Computed values

Crystal, Symmetry, Case, Theory, Remark, Result
Ag₂MgSnS₄, No. 82, "Ag-site Tm, Wyckoff position 2c at (0, 0.5, 0.25)", r²SCAN with HSE06 band edges, -, unpaired electron count excluding 4f shells at charge +2 0.00; unpaired electron count excluding 4f shells at charge +1 1; unpaired electron count excluding 4f shells at charge 0 0.00
Er3CuSnS7, P63, Er on Cu's site, r²SCAN with HSE06 band edges, -, unpaired electron count excluding 4f shells at charge +2 0.00; unpaired electron count excluding 4f shells at charge +1 1; unpaired electron count excluding 4f shells at charge 0 0.00
RbSmO2, R-3m, Mg on Sm's site, r²SCAN with HSE06 band edges, further charges may be stable, unpaired electron count excluding 4f shells at charge +2 1; unpaired electron count excluding 4f shells at charge 0 1; unpaired electron count excluding 4f shells at charge -1 0.00
SrAl4O7, C2/c, point defect Sm_Sr, r²SCAN with HSE06 band edges, further charges may be stable, unpaired electron count excluding 4f shells at charge +1 0.00; unpaired electron count excluding 4f shells at charge 0 1
Tb3CuSnS7, P63, point defect Nd_Tb, r²SCAN with HSE06 band edges, further charges may be stable, unpaired electron count excluding 4f shells at charge +1 1; unpaired electron count excluding 4f shells at charge 0 0.00
chalcopyrite ZnSiP2, I-42d, point defect Tm_Zn, r²SCAN with HSE06 band edges, -, unpaired electron count excluding 4f shells at charge +1 0.00; unpaired electron count excluding 4f shells at charge 0 1
Dy2O3, Ia-3, "B on Dy's site, site 8a at 0 0 0", r²SCAN with HSE06 band edges, -, unpaired electron count excluding 4f shells at charge +4 0.00; unpaired electron count excluding 4f shells at charge +1 1; unpaired electron count excluding 4f shells at charge 0 0.00; unpaired electron count excluding 4f shells at charge -1 1
beta-RbNdMo2O8, -, point defect Rb_Nd, r²SCAN with HSE06 band edges, -, unpaired electron count excluding 4f shells at charge -1 1; unpaired electron count excluding 4f shells at charge -2 0.00
Tm4O4(BO3)Cl, P21/c, "Mg on Tm's site, site 4e at 0.32 0.61 0.78", r²SCAN with HSE06 band edges, further charges may be stable, unpaired electron count excluding 4f shells at charge +2 1; unpaired electron count excluding 4f shells at charge 0 1; unpaired electron count excluding 4f shells at charge -1 0.00
W2MoSe2S4, P-6m2, point defect Sm_W, r²SCAN+rVV10 with HSE06 band edges, further charges may be stable, unpaired electron count excluding 4f shells at charge 0 1
RbSmMo2O8, Pbcn, point defect V_Sm, r²SCAN with HSE06 band edges, further charges may be stable, unpaired electron count excluding 4f shells at charge +1 0.00; unpaired electron count excluding 4f shells at charge 0 1; unpaired electron count excluding 4f shells at charge -1 0.00; unpaired electron count excluding 4f shells at charge -2 1; unpaired electron count excluding 4f shells at charge -3 0.00
YAg2GaS4, P1, "point defect Nd_Y, position 1a, x/a = 0.86, y/b = 0.08, z/c = 0.44", r²SCAN with HSE06 band edges, -, unpaired electron count excluding 4f shells at charge +1 1; unpaired electron count excluding 4f shells at charge 0 0.00
Mg2AsN3, Cmc21, point defect Tb_Mg, r²SCAN with HSE06 band edges, -, unpaired electron count excluding 4f shells at charge +1 0.00; unpaired electron count excluding 4f shells at charge 0 1
Tb3WO6(BO3), P63, point defect Mg_Tb, r²SCAN with HSE06 band edges, further charges may be stable, unpaired electron count excluding 4f shells at charge +1 0.00; unpaired electron count excluding 4f shells at charge 0 1; unpaired electron count excluding 4f shells at charge -1 0.00
NdCuS2, P21/c, Zr on Nd's site, r²SCAN with HSE06 band edges, further charges may be stable, unpaired electron count excluding 4f shells at charge +1 0.00; unpaired electron count excluding 4f shells at charge 0 1
CuSi2P3, Cc, Tb on Cu's site, r²SCAN with HSE06 band edges, further charges may be stable, unpaired electron count excluding 4f shells at charge +2 0.00; unpaired electron count excluding 4f shells at charge +1 1
WOBr4, I4, Tb on W's site, r²SCAN+rVV10 with HSE06 band edges, further charges may be stable, unpaired electron count excluding 4f shells at charge -1 0.00; unpaired electron count excluding 4f shells at charge -2 1; unpaired electron count excluding 4f shells at charge -3 0.00
DyAl3Cl12, P3112, point defect Mg_Dy, r²SCAN+rVV10 with HSE06 band edges, -, unpaired electron count excluding 4f shells at charge +1 0.00; unpaired electron count excluding 4f shells at charge 0 1; unpaired electron count excluding 4f shells at charge -1 0.00
HgBeS2, I-42d, point defect Tm_Hg, r²SCAN with HSE06 band edges, further charges may be stable, unpaired electron count excluding 4f shells at charge +1 0.00; unpaired electron count excluding 4f shells at charge 0 1
K4Er3ScO8, R-3m, point defect Zr_Er, r²SCAN with HSE06 band edges, further charges may be stable, unpaired electron count excluding 4f shells at charge +1 0.00; unpaired electron count excluding 4f shells at charge 0 1
GaPoBr, P21/c, point defect Nd_Ga, r²SCAN+rVV10 with HSE06 band edges, -, unpaired electron count excluding 4f shells at charge +1 1; unpaired electron count excluding 4f shells at charge 0 0.00
Rb2TbYO4, P-3m1, point defect Mg_Tb, r²SCAN with HSE06 band edges, -, unpaired electron count excluding 4f shells at charge +1 0.00; unpaired electron count excluding 4f shells at charge 0 1; unpaired electron count excluding 4f shells at charge -1 0.00
MgBeSe2, I-42d, point defect Er_Mg, r²SCAN with HSE06 band edges, further charges may be stable, unpaired electron count excluding 4f shells at charge +1 0.00; unpaired electron count excluding 4f shells at charge 0 1
Sm2CoScO6, P21/c, Mg on Sm's site, r²SCAN with HSE06 band edges, further charges may be stable, unpaired electron count excluding 4f shells at charge 0 1; unpaired electron count excluding 4f shells at charge -1 0.00
La3CuGeSe7, P63, point defect Gd_La, r²SCAN+rVV10 with HSE06 band edges, -, unpaired electron count excluding 4f shells at charge +1 1; unpaired electron count excluding 4f shells at charge 0 0.00
TmMoO4F, C2/m, point defect Mo_Tm, r²SCAN with HSE06 band edges, further charges may be stable, unpaired electron count excluding 4f shells at charge +3 0.00; unpaired electron count excluding 4f shells at charge +2 1; unpaired electron count excluding 4f shells at charge +1 2; unpaired electron count excluding 4f shells at charge 0 3
Tb3CuSiSe7, P63, Mg on Tb's site, r²SCAN with HSE06 band edges, further charges may be stable, unpaired electron count excluding 4f shells at charge 0 1; unpaired electron count excluding 4f shells at charge -1 0.00
DyPS4, I41/acd, "Mg on Dy's site, site 8a at 0 0.25 0.38", r²SCAN with HSE06 band edges, -, unpaired electron count excluding 4f shells at charge +1 0.00; unpaired electron count excluding 4f shells at charge 0 1; unpaired electron count excluding 4f shells at charge -1 0.00
ErCuS2, Pnma, Er on Cu's site, r²SCAN with HSE06 band edges, -, unpaired electron count excluding 4f shells at charge +2 0.00; unpaired electron count excluding 4f shells at charge +1 1
CrVO4-type indium phosphate, -, Nd-for-In substitution, r²SCAN with HSE06 band edges, -, unpaired electron count excluding 4f shells at charge +1 1; unpaired electron count excluding 4f shells at charge 0 0.00
KAgO, I4/mmm, Nd on Ag's site, r²SCAN with HSE06 band edges, further charges may be stable, unpaired electron count excluding 4f shells at charge +2 0.00; unpaired electron count excluding 4f shells at charge +1 1; unpaired electron count excluding 4f shells at charge 0 0.00
Na3DyCl6, P21/c, Ca on Dy's site, r²SCAN+rVV10 with HSE06 band edges, further charges may be stable, unpaired electron count excluding 4f shells at charge 0 1; unpaired electron count excluding 4f shells at charge -1 0.00